Computed values

amorphous InGaZnO4, Ga atom (bonded to 4 O and 1 H; to 4 O without the defect; 1.90 Å from the defect) at interstitial H (charge -1; as H on metal; nearest metals Zn at 1.6 Å, Ga at 1.9 Å, Zn at 2.7 Å, Zn at 3.0 Å and Zn at 3.6 Å); r²SCAN (remark: not checked against measurements; a learned potential made the glass; usually not the lowest form at this charge; without the cell's charged background, about 0.2 eV higher per unit of positive charge; with the core hole its sign may differ); initial-state Ga 1s binding energy relative to the average for gallium in the defect-free film 0.13 eV; change in the atom's initial-state Ga 1s binding energy on introducing the defect 0.07 eV